Sn2SSe3 (space group C2/m), +1% biaxial strain in the (100) plane / PBE+D3(BJ) / theoretical lowest direct bandgap: 0.489 eV
hexagonal zinc selenide / GW (G₀W₀@PBEsol) / theoretical lowest direct bandgap: 2.380 eV; vs observed: band gap 2.83 eV (wurtzite, 300 K)
HgZnTe2 (space group P-4m2), -1.5% uniaxial strain along [110] / DFT-PBEsol (remark: doubtful: the gap is so narrow that the bands may be crossed or inverted) / theoretical lowest direct bandgap: 0.024 eV
SnO (space group Pmn21), +1% uniaxial strain along [001] / PBEsol+D3(BJ) (remark: doubtful: it relaxed to a cell whose proportions differ from the given one's by over 8%) / theoretical lowest direct bandgap: 1.448 eV; vs observed: unstrained SnO (P4/nmm): smallest direct gap 2.27 eV